Calculated properties

[DFT-PBEsol] rhombohedral ordered Sc0.5Al0.5N in R3m, no. 160 (remark: doubtful): hole eff. mass (directional harmonic avg.) = 2.236 m₀